DFT results

Q: What does HSE give for the As–Zr complex (As$_\text{Si}$–Zr$_\text{Si}$) in α-quartz silicon dioxide [P3$_{2}$21, No. 154] (charge 0, spin 1/2, about C1 symmetry, nucleus: O with 1 As at 1.72 Å and 1 Zr at 1.98 Å, 1.72 Å from the atom with the most spin) (remark: this charge is never the stable one)?
A: The ¹⁷O HFC principal value A$_{ii}$ (lowest in magnitude) is -0.42 MHz, the intermediate-magnitude principal value of the ¹⁷O hyperfine tensor is -0.72 MHz, the oxygen-17 hyperfine interaction tensor eigenvalue farthest from zero is -16.8 MHz and the core contribution to the ¹⁷O Fermi contact term is 3.50 MHz.